Computed values

Crystal, Space group, Functional, net spin moment [μB/atom]
intermetallic CoNiAl2, "P4/mmm, No. 123", DFT-r2SCAN, 0.26